DFT results

Q: What does rigid-ion Morse (force field) give for Ba₂ZrTiO₆ (#38) ([100] axis strained uniaxially by -1%) (remark: doubtful)?
A: The energy difference ΔE with respect to the unstrained lattice is 1.116 meV per atom and the uniaxial stress σ (positive in tension) is -2.630 GPa.

Task: estimate the PBE+D4 result for zincblende ZnS (under +1.2% shear between [001] and [110]).
Answer: energy difference ΔE with respect to the unstrained lattice 0.448 meV per atom and shear stress σ_s 0.629 GPa